According to r2SCAN meta-GGA, Y$_{6}$SnS$_{5}$ (space group C2/m, no. 12) has a theoretical E$_{gap}$ with SO coupling of 0.00 eV. According to r2SCAN meta-GGA, La$_{5}$Ru$_{2}$Pt$_{2}$ (space group Cmce, no. 64) has an EFG V$_{zz}$ (Ru) of -6.50 ×10²¹ V/m², a Ru quadrupolar asymmetry parameter η$_{Q}$ of 0.17, a magnitude of e²qQ/h at the Ru site of 72.3 MHz and a highest Ru NQR frequency of 21.6 MHz. According to r2SCAN meta-GGA, GdCr$_{2}$Si$_{2}$ (space group I4/mmm, no. 139) has a 3p orbital population per Si atom (occupied states) of 3.1 and a centroid of the occupied Si 3p PDOS (E$_{F}$ = 0) of -2.95 eV. At the r2SCAN+U+rVV10 level, FrTlMnCl$_{4}$ (space group P2$_{1}$/m, no. 11) shows a mean energy of the filled chlorine 3p states measured from the valence band edge of -1.88 eV. According to r2SCAN+rVV10, Rb$_{2}$HgI$_{2}$F$_{2}$ (space group I4/mmm, no. 139) has an energy offset between the first and second valence bands of 0.00 eV. At the r2SCAN+rVV10 shifted to the HSE06 gap level, In$_{4}$SeS$_{3}$ (space group Pmn2$_{1}$, no. 31) shows a theoretical energy difference ΔE (absorption onset minus band gap) of 0.47 eV, a threshold energy for direct absorption of 10 per micrometer of 2.23 eV, a 589 nm absorption coefficient due to k-conserving transitions of 3.3 per μm and an ideal solar conversion efficiency of a 0.5 micron thick PV cell without phonon-assisted absorption of 18.0 %. At the r2SCAN meta-GGA level, Ca2PdGa7 (space group P-4m2) shows a hyperbolic bandwidth of 0.00 eV and an average interband ε₂ between 800 and 2500 nm of 29. According to r2SCAN meta-GGA, Mg$_{5}$Ga (space group Cmmm, no. 65) has a R(450 nm) of 86 %, a R(550 nm) of 85 %, a R(633 nm) of 86 % and a R(650 nm) of 86 %. According to r2SCAN+rVV10, RbInS$_{2}$ (space group I4/mcm, no. 140) has a bulk modulus B$_{0}$ of 29 GPa. According to r2SCAN meta-GGA, SrLaCu$_{4}$ (space group Pmmm, no. 47) has a Bader volume averaged over Sr sites of 19.1 Å3, a Bader volume averaged over La sites of 23.6 Å3 and a Bader volume averaged over Cu sites of 21.3 Å3. At the r2SCAN meta-GGA level, FeAlSi (space group I4mm, no. 107) shows a net magnetization of 0.00 μB/atom. At the r2SCAN+rVV10 level, Rb$_{5}$Nb$_{2}$S$_{4}$Cl$_{9}$ (space group Immm, no. 71) shows a magnitude of e²qQ/h at the S site of 31.9 MHz and a highest S NQR frequency of 16.1 MHz. At the r2SCAN meta-GGA level, Sc$_{7}$CCl$_{12}$ (space group R3, no. 146) shows a bare plasma frequency ω$_{pl}$ of 0.66 eV, an RMS Fermi velocity of 1.15 ×10⁵ m/s, a product of resistivity and mean free path of 136 ×10⁻¹⁶ Ω m², an ω$_{p}$,min of 0.59 eV, a ħω_p (max) of 0.78 eV and a best-axis ρλ of 104 ×10⁻¹⁶ Ω m². At the r2SCAN meta-GGA level, Ta$_{2}$Ru$_{3}$Ge$_{2}$ (space group R3m, no. 160) shows an atomic volume of 15.8 Å3/atom. At the r2SCAN meta-GGA level, MnP-type PdSi (space group Pnma, no. 62) shows a 4d orbital population per Pd atom (occupied states) of 9.2, a centroid of the occupied Pd 4d PDOS (E$_{F}$ = 0) of -4.65 eV, a 3p orbital population per Si atom (occupied states) of 2.7 and a centroid of the occupied Si 3p PDOS (E$_{F}$ = 0) of -4.48 eV. At the r2SCAN+rVV10 level, Ag$_{2}$SnTe$_{2}$ (space group C2/c, no. 15) shows a theoretical direct gap E$_{g}$,dir with spin-orbit coupling included of 0.43 eV. According to r2SCAN meta-GGA, NbPd4Ge (space group C2/c) has a bare plasma frequency ω$_{pl}$ of 2.88 eV, an RMS Fermi velocity of 2.98 ×10⁵ m/s, a product of resistivity and mean free path of 19.4 ×10⁻¹⁶ Ω m², an ω$_{p}$,min of 2.29 eV, a ħω_p (max) of 3.28 eV and a best-axis ρλ of 14.9 ×10⁻¹⁶ Ω m². At the r2SCAN meta-GGA level, Sr$_{3}$InGaSn$_{2}$ (space group Imm2, no. 44) shows a bare plasma frequency ω$_{pl}$ of 2.42 eV, an RMS Fermi velocity of 5.17 ×10⁵ m/s, a product of resistivity and mean free path of 45.1 ×10⁻¹⁶ Ω m², an ω$_{p}$,min of 1.15 eV, a ħω_p (max) of 2.97 eV and a best-axis ρλ of 27.8 ×10⁻¹⁶ Ω m². At the r2SCAN meta-GGA level, MnCrVS$_{4}$ (space group Cm, no. 8) shows a magnitude of e²qQ/h at the Cr site of 7.26 MHz, a highest Cr NQR frequency of 3.73 MHz, an EFG V$_{zz}$ (V) of -1.33 ×10²¹ V/m², a V quadrupolar asymmetry parameter η$_{Q}$ of 0.64, a magnitude of e²qQ/h at the V site of 1.68 MHz and a highest V NQR frequency of 0.344 MHz. At the r2SCAN meta-GGA level, HfV$_{2}$Ni$_{9}$ (space group P4/mmm, no. 123) shows a Bader volume averaged over Hf sites of 11.7 Å3, a Bader volume averaged over V sites of 9.3 Å3 and a Bader volume averaged over Ni sites of 12.0 Å3. At the r2SCAN meta-GGA level, Mg$_{2}$Ir$_{3}$PdSi$_{4}$ (space group P$\bar{4}$m2, no. 115) shows an atomic volume of 15.8 Å3/atom. At the r2SCAN meta-GGA level, FeNi4Ir (space group Cmmm) shows a second-order elastic constant C$_{11}$ of 311 GPa, a second-order elastic constant C$_{12}$ of 182 GPa, a second-order elastic constant C$_{13}$ of 190 GPa, a second-order elastic constant C$_{22}$ of 319 GPa, a second-order elastic constant C$_{23}$ of 184 GPa and a second-order elastic constant C$_{33}$ of 314 GPa. According to r2SCAN meta-GGA, Mg$_{2}$Rh$_{5}$Si$_{2}$As (space group P4/mbm, no. 127) has a product of resistivity and electron mean free path along the least favourable axis of 55.8 ×10⁻¹⁶ Ω m². According to r2SCAN meta-GGA, SrMg$_{2}$Sn (space group P4/nmm, no. 129) has a Re ε$_{r}$ at 633 nm wavelength of 12 and a dielectric loss factor ε″ at 633 nm wavelength of 28.